Crystal  Space group  Functional  Calculated bandgap energy [eV]
monoclinic Ti₆AlIn₂N₃  C2/m  HSE06  0.00